First-principles data

At the r²SCAN+rVV10 level, Pt9Al2Ga (space group #164) (remark: doubtful: it includes the strain energy of another functional's geometry) shows an energy of mixing ΔE_mix (reference states: Pt3Al and Pt3Ga, both in space group Pm-3m) of 0.520 meV/atom.